HfSi2O6 (space group C222), at 5 GPa by r2SCAN meta-GGA → longest O bond length in the first coordination shell 1.604 Å, relative volume change -4.461 %